First-principles data

compound  space group  case  theory  remark  ¹⁴N A-tensor eigenvalue of smallest magnitude [MHz]  ¹⁴N principal hyperfine coupling constant (middle by magnitude) [MHz]  ¹⁴N HFC tensor principal value of greatest magnitude [MHz]  core-polarization contribution to the ¹⁴N isotropic hyperfine coupling constant [MHz]
wurtzite GaN  P63mc  Mn on Ga's site next to a vacancy of Ga, charge +2, spin 5/2, about Cs symmetry, nucleus: N with 3 Ga at 1.93 Å, 3.89 Å from the atom with the most spin, mean of 2 alike  HSE06 hybrid DFT  a state with opposed spins is lower; the ground state is unsure  -0.92  -1.00  22.6  -8.00
w-AlN  -  Li_Al-Mg_Al complex, charge -1, spin 1, about Cs symmetry, nucleus: N with 3 Al at 1.90 to 1.91 Å and 1 Li at 2.23 Å, 3.48 Å from the atom with the most spin  HSE06 hybrid DFT  -  -7.18  -7.38  45.7  -17.4